DFT results

Experimentally, Al2S3 (P61) has a band gap of 4.1 eV (α, 300 K). When α-Al2S3 is calculated with vdW-DF-C09, the theoretical smallest direct gap is 3.156 eV.
We ran DFT (PBE) on layered LiCoO2 (under biaxial strain of +1% in the (0001) plane) and found that its lowest optical phonon at the zone centre (negative if imaginary) is 213.1 cm⁻¹.
We ran PET-OMAD-S (machine-learned potential) on tetragonal Cu4InAu3Sn4 (space group P4mm, tetragonal) and found that its formation energy is -0.07 eV per atom.
When W3Mo5N8 (space group Cm) (+2% biaxial strain in the (001) plane) is calculated with DFT (PBEsol), the density of states within about 0.4 eV of the Fermi level is 0.377 states/eV per atom, the energy relative to the unstrained cell is 12.88 meV/atom and the mean in-plane stress, positive in tension is 10.31 GPa.
When orthorhombic VPtNi (space group Imm2, orthorhombic) ([100] axis strained uniaxially by -2%) is calculated with DFT (PBEsol), the theoretical band gap is 0.00 eV.
We ran r2SCAN meta-GGA on a sheet of InSc3SeTe5 (remark: doubtful) and found that its work function is 5.01 eV.
We ran DFT (PBEsol) on Mo3IrCuAl3 (space group P3m1) (-2% biaxial strain in the (0001) plane) and found that its strain normal to the (0001) plane is 1.397 %.
When orthorhombic WNb (space group Cmmm, orthorhombic) is calculated with PET-OMat-S (machine-learned potential), the bulk modulus is 230 GPa.
When In2CO (space group P-6m2) is calculated with SevenNet-l3i5 (machine-learned potential) (remark: without LO-TO splitting), the highest zone-center phonon frequency is 484 cm⁻¹.
When Ba2C (space group R-3m) is calculated with r2SCAN+D3(BJ), the formation energy is 0.44 eV per atom.
When P-Ti3AlC is calculated with MACE-MPA-0 (machine-learned potential), the lowest optical phonon at the zone centre (negative if imaginary) is 180.2 cm⁻¹.
When delta-Pd2Al3 is calculated with EAM (force field), the volume is 17.7 Å³ per atom.